Task: estimate the SOGGA11 result for ordered Mg2Sn0.5Si0.5O4 [#216].
Answer: static relative permittivity 11.5

Task: estimate the r2SCAN result for CaAcGaO4 [#107] (same cell size and shape as SrAcGaO4).
Answer: static relative permittivity 54.2

Q: What does PBEsol give for yttrium fluoroselenide (YSeF) [#187]?
A: The static relative permittivity is 17.0.

Task: estimate the r2SCAN result for SrMg2TeO6 [#148].
Answer: static relative permittivity 11.3

Q: What does PBEsol give for CaSc2ZrO6 [#146]?
A: The static relative permittivity is 18.7.

Task: estimate the r2SCAN result for ScTlSSe [P-6m2].
Answer: static relative permittivity 27.5

Q: What does PBEsol give for Zn2CdTeO6 [#146] (remark: doubtful)?
A: The static relative permittivity is 16.0.

Q: What does r2SCAN give for ordered Cs0.5K0.5Br0.5I0.5 [#160]?
A: The static relative permittivity is 5.2.